Simulation summary

bare RuAl (110) substrate, surface Ru atom (bonded to 6 Al and 4 Ru, and to Cl of the adsorbate; 0.1 Å above the adsorbate-free surface's top heavy atom; one of 2 alike) beside intact adsorbed SiMeCl3, coverage 1.00 per nm² / PBEsol ΔSCF on r2SCAN+rVV10 geometries (remark: its lab check passed, but had no case like this; its calibration, in a metal, may not carry over; at best metastable, as a reacted form is lower) / Ru 3d5/2 BE (vs. E$_{F}$, one-point calibration to experiment) 278.69 eV
Si_Hf defect at the head-to-tail 90° (011) domain wall in Pca21 HfO$_{2}$, a twin that exchanges b and c, by the operation (a,c,b), charge 0, defect at (0.5, 0.5, 0) of the non-polar parent's cell, one defect per 74 Å² of wall, wall moving with oxygen staying in its cation tetrahedron / r2SCAN+rVV10 (remark: not checked against measurements; the wall slides freely from some places; only estimated from the clean wall's barrier) / largest overall uphill energy for the domain wall to get past the defect, easier of the two directions 1.060 eV / overall energy barrier for the domain wall to pass the defect, harder direction 1.066 eV
pseudomorphic Ni film on Al(111) / rev-vdW-DF2 (remark: the same calculation in r2SCAN+rVV10 missed its lab check on wetting; the program warned about an electronic state) / binding energy per atom of the first monolayer relative to free atoms (positive = bound) 4.76 eV
interstitially incorporated Ru in amorphous Si$_{2}$N$_{2}$O, charge 0, mean over cells / r2SCAN+rVV10 on r2SCAN geometries (remark: not checked against measurements; a learned potential made the glass; the guest binds to a flaw of the glass in some cells) / E$_{m}$ for migration 10 Å away from the lowest-energy site 3.01 eV